Calculated properties

compound & space group & system & theory & remark & result \\
\hline
CuAuO2 & R-3m & - & AM05 & - & density of states within about 0.2 eV of the Fermi level 0.478 states/eV per atom; mean Fermi velocity 3.292 10⁵ m/s \\
L12 InLa₃ & - & under biaxial strain of -1% in the (110) plane & MACE-MPA-0 (machine-learned potential) & - & energy relative to the unstrained cell 1.600 meV/atom; mean in-plane stress, positive in tension -0.794 GPa \\
AlBSb₂ & - & two-dimensional structure & DFT (r2SCAN) & without LO-TO splitting & top optical phonon 677 cm-1 \\
CdCaAsI & Pmm2, No. 25 & - & DFT-PBE & doubtful & hole mass (harmonic mean over directions) 1.893 m_e \\